Calculated properties

Q: What does DFT (PBE) give for Ag₂PdGe (P3m1, trigonal) (at p = 5 GPa)?
A: The lattice parameter a is 2.953 Å, the cell length c is 8.722 Å, the density is 9.955 g/cm^3, the nearest-neighbor distance averaged over all atoms is 2.683 Å and the mean Pd-site bond distance (CN = 12) is 2.822 Å.

Task: estimate the PBE+U result for MnVO₂F₂ (Ama2, orthorhombic).
Answer: lattice parameter a 12.43 Å, b 6.994 Å and cell length c 6.707 Å